DFT results

## Si–Sn bond cleavage in SiH2(OH)-SnH3 (a cluster model of SiGeSn) by HF in aqueous solution, 3 further explicit waters, etchant at 1 mol/L, an alternative to the lowest path found, direct path with no adduct
LC-ωPBE-D3(BJ)/SMD//B3LYP-D4 results
remark: this method missed its lab check
Gibbs free energy barrier at 25 °C (largest rise from the reactants or any preceding minimum): 65.0 kJ mol⁻¹

## oxidative addition reaction MoBr4 + H2 → MoH2Br4 in the gas phase
PW6B95-D3(BJ)//ωB97X-D3(BJ) results
remark: the same calculation in ωB97M-V missed its lab check on transition metals' reaction enthalpies
reaction enthalpy ΔH_r (298 K): 142.2 kJ mol⁻¹

## one Mo atom on a perfect, vacancy-free 1H-WS2 ML sheet (freestanding)
RPBE on r²SCAN+rVV10 geometries results
remark: the same calculation in r2SCAN+rVV10 missed its lab check; a lower state that displaces an atom of the sheet isn't counted
adsorption energy at the most stable site, relative to the isolated atom (positive = bound): 0.31 eV

## bond scission of adsorbed SiH2Cl2 that gives SiHCl2* and H* on iridium (111)
harmonic transition-state theory on r²SCAN+rVV10//rev-vdW-DF2 results
remark: the same calculation in rev-vdW-DF2 missed its lab check on barriers; it probably has a faster way to split; no saddle, as the path falls straight to the products; a reactant or product has no intact minimum
common logarithm of the rate constant of the back reaction in s⁻¹ per site, at 300 °C and unit coverages: 3.0

## Y-doped wurtzite Al0.75Sc0.25N with Y on 12.5% of cation sites, stress-free, one quasi-random Al30Sc12Y6N48 cell
r²SCAN+rVV10 results
average Bader charge per Al atom: 2.49 e
average Bader charge per Y atom: 1.97 e
average Bader charge per Sc atom: 1.88 e
average Bader charge per N atom: -2.27 e

## Si2N2O [Cmc21], N on O's site, charge +1, spin 1, about Cs symmetry
r²SCAN on HSE06 geometries results
remark: such values missed their lab check; HSE06, which gave the structure, may spread the hole too far; not corrected for spin contamination
D_SS: 33522 MHz
unsigned ZFS E value (electron spin dipolar term only): 423 MHz

## gas-phase adduct of RhCl(PF3) with CH4 preceding oxidative addition to form RhH(CH3)Cl(PF3), triplet
ωB97X-D3(BJ) results
remark: a structure keeps a stray imaginary mode
C–H distance (bond broken in the reaction): 1.10 Å
C-H Mayer bond order (bond broken by the reaction): 0.94
r(Rh–C) for the bond made in the reaction: 2.91 Å
Mayer bond order (MBO) of the Rh–C bond created during the reaction: 0.13
r(Rh–H) for the bond made in the reaction: 2.46 Å
Mayer bond order (MBO) of the Rh–H bond created during the reaction: 0.05

## polar orthorhombic (Pca21) HfO2, clamped to the polar phase's (101) plane at +1% biaxial strain, in its own lowest orientation
HSE06 on r²SCAN+rVV10 geometries results
remark: not checked against measurements
calculated energy band gap: 6.11 eV

## amorphous In-Ga-Zn-O (In:Ga:Zn = 2:2:1), Ga atom (bonded to 4 O; 2.90 Å from the defect) at interstitial H (charge -1; as a hydroxyl; nearest metals Zn at 2.4 Å, In at 2.7 Å, In at 2.8 Å, Ga at 2.9 Å and In at 3.1 Å)
r2SCAN results
remark: not checked against measurements; a learned potential made the glass; metals trap two of the electrons, and in HSE06 such forms are almost never as stable as charge +1; without the cell's charged background, about 0.2 eV higher per unit of positive charge; with the core hole its sign may differ
initial-state ΔBE(Ga 1s) vs. the Ga mean in the defect-free film: 0.41 eV
initial-state chemical shift of the Ga 1s XPS binding energy from the same atom's defect-free value: -0.04 eV

## the gas-phase reaction GeCl(OH)3 → Ge(OH)3 + Cl
PBE0-D3(BJ) results
Ge-Cl internuclear distance to the outgoing ligand in the undissociated reactant: 2.144 Å
total WMBO to the leaving ligand: 0.83
relaxed force constant of the dissociating bond: 245 N/m
q_Bader(leaving ligand) in the reactant: -0.57 e
vertical bond dissociation energy, electronic energy only: 412 kJ mol⁻¹

## amorphous GeO2 network, reaction Ge-O + H2 → Ge-H + H-O of one molecule with one Ge-O bond, at one 1.74 Å bond picked as typical, with the attacked Ge bonded to 4 O, and the leaving O to 2 Ge at an angle of 126° to the bond
r²SCAN on r²SCAN+rVV10 geometries results
remark: not checked against measurements; a learned potential made the glass
relative energy ΔE of the reactant complex (free gas + empty glass = 0): 0.00 eV

## gas-phase electron-impact dissociative ionization MnCl + e⁻ → Cl⁺ + Mn + 2e⁻
r²SCAN-D4//ωB97X-D3(BJ) results
remark: not checked against measurements
E_th (thermochemical, 0 K): 17.12 eV

## elementary step TiF2* → TiF* + F* at the Si/Ti-terminated (0001) surface of Ti5Si3
rev-vdW-DF2 results
remark: the program warned about an electronic state
breaking Ti-F bond distance at the TS: 3.45 Å
magnitude of the TS imaginary frequency with the slab atoms held fixed: 87 cm⁻¹
total net Bader charge of the adsorbed species in the TS geometry: -0.33 e
E_ZPE(TS) − E_ZPE(IS): -0.02 eV

## aqueous oxidation of the Si-Si bond of SiH2(OH)-SiH2PH2 (a cluster model of phosphorus-doped silicon) by H2O2, 3 further explicit waters, etchant at 1 mol/L, multistep oxidation
DLPNO-CCSD(T)/CBS//B3LYP-D4 plus ωB97M-V/SMD solvation results
remark: this method missed its lab check; in ωB97M-V/SMD it lies below a neighboring minimum, so is no barrier from that side
relative Gibbs energy of TS1 (Si-O bond forming and H transfer, 25 °C, separated reactants taken as zero): 85.5 kJ mol⁻¹

## bilayer of WSSe (S-W-Se from the bottom) on WSSe (Se-W-S from the bottom) sliding from AbA BcB to AbA CaC stacking, sites lettered from the bottom, anions in capitals
optB86b-vdW results
remark: not checked against measurements; sensitive to the choice of valence shells
energy per unit area required to separate the layers: 24.91 meV/Å²
sliding energy barrier: 15.98 meV per unit cell
lateral sliding barrier divided by the in-plane cell area: 1.767 meV/Å²
τ_max for interlayer sliding: 480 MPa

## clean TiN (100) facet, reaction HfCl4 → HfCl3* + Cl* at a full inhibitor layer of bis(dimethylamino)dimethylsilane (bound by SiMe2(NMe2)2 → SiC4H12N* + C2H6N*; 1.1 per nm²), 1.78 nm² cell, gas at 10 Pa
transition-state theory on r²SCAN+rVV10 results
remark: not checked against measurements; its electronic state is in doubt; with estimated vibrations
Arrhenius activation energy E_a with the adsorbed state as initial state, T = 250 °C: 0.71 eV
log10 of the prefactor of the reaction from the adsorbed state in s⁻¹ at 250 °C: 13.1
log10 of the forward rate constant from the adsorbed state (s⁻¹) at 250 °C: 6.3
base-10 logarithm of the per-site forward rate in s⁻¹ at 250 °C, assuming no reverse reaction: 4.1

## pair of neutral K and Mn atoms in vacuum, lowest electronic state found, spin-unrestricted
scalar-relativistic LDA results
remark: unlike r2SCAN's
net number of unpaired electrons at 1.2 Å: 2
net number of unpaired electrons at 1.3 Å: 2
net number of unpaired electrons at 1.4 Å: 2
net number of unpaired electrons at 1.6 Å: 2
net number of unpaired electrons at 3.25 Å: 4

## cleavage of the Zr(NH2)3–NH2 bond in gas-phase Zr(NH2)4
B2GP-PLYP-D3(BJ)//ωB97X-D3(BJ) results
remark: not checked against measurements
bond dissociation energy D_0: 4.26 eV

## regular O site near the interface between amorphous InGaZnO4 and amorphous HfO2 on top of it, 5.7 Å into the amorphous HfO2 from interface 1, total charge +1, reaction: O-H → H on another O, sought towards the channel's middle
HISS results
remark: one path at one site in one model; an end point may not be fully relaxed; not checked against measurements
E_a,fwd: 0.68 eV

## interstitial C near the interface of SiO2 on 4H-SiC(11-20), 4.7 Å into the amorphous SiO2 from interface 1, bonded to 2 O + 1 Si at charge +2, bonded to 1 O + 2 Si at charge -2
r2SCAN results
remark: one site in one model; includes a wider rearrangement of the stack; the defect moves or rebonds away from this site; not converged with the cell's size; the same calculation in HSE06 missed its lab check
U_eff (q = +1): -1.41 eV
U_eff (q = 0): 1.81 eV

## Ta-doped polar orthorhombic (Pca2_1) ZrO2 with Ta on 12.5% of the cation sites and compensating vacancies on 3.12% of the cation sites, stress-free, one quasi-random Zr27Ta4O64 cell, lowest unconstrained path found for polarization reversal in 32 formula units
HSE06 on r²SCAN+rVV10 geometries results
calculated energy band gap (at the transition state): 5.40 eV

## elementary step CH3CCH* + * → CH3C* + CH* on Al-terminated Al3Ti(110)
rev-vdW-DF2 results
carbon–carbon distance in the transition structure (bond being broken): 2.10 Å
magnitude of the TS imaginary frequency with the slab atoms held fixed: 288 cm⁻¹
total net Bader charge of the adsorbed species in the TS geometry: -2.95 e
E_ZPE(TS) − E_ZPE(IS): -0.06 eV

## formation of the CO⁺/Co(SiH3)(CO)3⁻ ion pair in electron collisions with free Co(SiH3)(CO)4 molecules
ωB97M-V//ωB97X-D3(BJ) results
remark: not checked against measurements; the double hybrid and the other functionals disagree
E_th (thermochemical, 0 K): 13.54 eV

## inward hopping of F atoms at the NiSi(111) surface with Ni/Si termination, axes b < a < c, the most weakly bound atom of an adsorbed layer of 5.2 F atoms/nm² (4 per cell), with the others left on the surface, from its most stable site up to 2.15 Å deep to that 2.15 to 4.3 Å deep
rev-vdW-DF2 results
remark: not checked against measurements; metastable, as a structure with another adatom moved lies lower
preexponential factor A at 300 °C: 5.2e+12 s⁻¹

## interstitial O in amorphous In-Ga-Zn oxide (In:Ga:Zn = 1:3:6), at a site where it rests at charge 0 as a peroxide ion, with O bonded to Ga at 2.25 Å, In at 2.27 Å, and O bonded to Ga at 1.92 Å, Zn at 2.03 Å, Zn at 2.27 Å
r2SCAN results
remark: a learned potential made the glass; not checked against measurements, and a related check on crystals missed; one site in one model
ε(0/2−) − E_v: 0.76 eV

## amorphous SiOCN with 11 at.% H (Si40O40N18C10H14 model), one He atom, at one cell's lowest site, centred 2.91 Å from the nearest atom of the undisturbed glass, closest contact He to H 2.92 Å
PBE0-D3(BJ) on r²SCAN+rVV10 geometries results
remark: not checked against measurements; the glass is a bond-switching model
incorporation energy E_inc (free-gas reference, negative means bound): -0.05 eV

## gaseous AsCl2, name: arsenic dichloride
ωB97M-V//ωB97X-D3(BJ) results
remark: not checked against measurements; a ground state's spin is unsure
adiabatic electron affinity E_ea: 1.76 eV
vertical detachment energy of the anion: 1.92 eV

## the reaction Si2H6* → SiH3SiH2* + H* on Ru(0001) precovered with 11.8 O per nm², 1.02 nm² cell
harmonic transition-state theory on RPBE//rev-vdW-DF2 results
remark: it may split as it lands; the reactant is unbound in this method, so this means little
log10(k_f/s⁻¹) at 200 °C: 10.6
log10(k_f/s⁻¹) at 300 °C: 10.9
log10(k_f/s⁻¹) at 400 °C: 11.1

## free-standing (011) slab of polar orthorhombic (Pca21) Hf0.5Zr0.5O2 with 8 cation layers, polar axis c, Hf and Zr in alternate planes, 1×2 cell, with 1 × (F⁻ added on the positive face and O replaced by F on the negative face) per 75 Å² cell
r²SCAN+rVV10 results
remark: not checked against measurements
expansion (+) or contraction (−) of the 1–2 cation layer spacing relative to bulk (numbering starts at the face the polarization points toward): -26.8 %
expansion (+) or contraction (−) of the 2–3 cation layer spacing relative to bulk (numbering starts at the face the polarization points toward): 18.7 %
expansion (+) or contraction (−) of the 3–4 cation layer spacing relative to bulk (numbering starts at the face the polarization points toward): -8.4 %
expansion (+) or contraction (−) of the 4–5 cation layer spacing relative to bulk (numbering starts at the face the polarization points toward): 6.2 %
expansion (+) or contraction (−) of the 5–6 cation layer spacing relative to bulk (numbering starts at the face the polarization points toward): -2.4 %
expansion (+) or contraction (−) of the 6–7 cation layer spacing relative to bulk (numbering starts at the face the polarization points toward): 8.8 %

## gaseous ZrF2(OH), name: difluoro(hydroxo)zirconium
ωB97M-V//ωB97X-D3(BJ) results
Zr(4d) character of the hole left by vertical ionisation: 62 %
Zr(5s) character of the hole left by vertical ionisation: 34 %
RMS radius of the orbital vacated by vertical ionization: 1.6 Å

## wurtzite AlN with Zn on 16.7% of the cation sites and Ti on 16.7% of the cation sites, stress-free, one quasi-random Al32Zn8Ti8N48 cell
PBEsol results
ε_⊥(0) relative to c at fixed strain: 10.58
ε_∥(0) for E ∥ c at fixed strain: 13.28

## Si(111):H (1 H per top Si), etch step (*Si)SiHCl2 + HF(g) + H2O(g) → *SiH + H2O(g) + SiHCl2F(g) (HF breaking the last Si-Si back bond, with H2O as the proton's relay), 1.15 nm² cell
r²SCAN+rVV10 results
remark: its k-points omit Γ, so the gap may be too wide
E_HOMO − E_vac of the slab before reaction: -5.32 eV
E_LUMO − E_vac of the slab before reaction: -3.88 eV
vacuum-aligned highest occupied level of the product slab, free of gaseous products: -5.05 eV